[r2SCAN meta-GGA] amorphous InGaZnO4, O atom (bonded to 1 Ga and 2 Zn; 3.92 Å from the defect) at an O vacancy (charge +2; the missing O was bonded to 1 In, 1 Ga and 2 Zn; nearest metals Zn at 1.9 Å, Ga at 2.1 Å, Zn at 2.5 Å, In at 3.0 Å and Ga at 3.1 Å) (remark: not checked against measurements; a learned potential made the glass; without the cell's charged background, about 0.2 eV higher per unit of positive charge; with the core hole its sign may differ): initial-state O 1s binding-energy shift (relative to its element's mean in the defect-free film) = 0.29 eV, initial-state O 1s binding-energy shift (relative to the same atom without the defect) = -0.14 eV
[r2SCAN meta-GGA] amorphous indium gallium oxide with an atomic In:Ga ratio of 2:1, O atom (bonded to 3 In and 1 Ga; 2.98 Å from the defect) at an O vacancy holding two H (charge 0; as two H on metals; the missing O was bonded to 4 In; nearest metals In at 2.1 Å, In at 2.2 Å, In at 2.6 Å, In at 2.6 Å and In at 3.5 Å) (remark: not checked against measurements; a learned potential made the glass; with the core hole its sign may differ): initial-state O 1s binding-energy shift (relative to its element's mean in the defect-free film) = 0.14 eV, initial-state O 1s binding-energy shift (relative to the same atom without the defect) = 0.04 eV
[r2SCAN meta-GGA] glassy Ga2O3, O atom (bonded to 3 Ga; 2.66 Å from the defect) (the higher in shift of 2 such) at an O vacancy holding one H (charge +1; as H on metal; the missing O was bonded to 3 Ga; nearest metals Ga at 1.7 Å, Ga at 1.9 Å, Ga at 2.5 Å, Ga at 3.1 Å and Ga at 3.5 Å) (remark: not checked against measurements; a learned potential made the glass; without the cell's charged background, about 0.2 eV higher per unit of positive charge; with the core hole its sign may differ): initial-state O 1s binding-energy shift (relative to its element's mean in the defect-free film) = 0.32 eV, initial-state O 1s binding-energy shift (relative to the same atom without the defect) = 0.10 eV
[r2SCAN meta-GGA] amorphous indium zinc oxide with an atomic In:Zn ratio of 1:2, O atom (bonded to 1 In and 3 Zn; 3.08 Å from the defect) at interstitial H (charge -1; as a hydroxyl; nearest metals Zn at 2.5 Å, Zn at 2.5 Å, Zn at 2.7 Å, In at 2.9 Å and Zn at 3.1 Å) (remark: not checked against measurements; a learned potential made the glass; it may ionize in a larger cell; metals trap two of the electrons, and in HSE06 such forms are almost never as stable as charge +1; includes a lasting rearrangement of the glass; without the cell's charged background, about 0.2 eV higher per unit of positive charge; with the core hole its sign may differ): initial-state O 1s binding-energy shift (relative to its element's mean in the defect-free film) = -0.12 eV, initial-state O 1s binding-energy shift (relative to the same atom without the defect) = -0.13 eV
[r2SCAN meta-GGA] amorphous In-Ga-Zn oxide (In:Ga:Zn = 4:2:3), O atom (bonded to 3 In and 1 Ga; 3.29 Å from the defect) at interstitial H (charge -1; as a hydroxyl; nearest metals Zn at 2.4 Å, Zn at 2.6 Å, Ga at 2.7 Å, In at 2.8 Å and In at 2.8 Å) (remark: not checked against measurements; a learned potential made the glass; metals trap two of the electrons, and in HSE06 such forms are almost never as stable as charge +1; without the cell's charged background, about 0.2 eV higher per unit of positive charge; with the core hole its sign may differ): initial-state O 1s binding-energy shift (relative to its element's mean in the defect-free film) = 0.52 eV, initial-state O 1s binding-energy shift (relative to the same atom without the defect) = -0.28 eV